Compound; Symmetry; Functional; Mean atomic volume [Å³/atom]
Hg3In2Se6; No. 8; optB86b-vdW; 29.3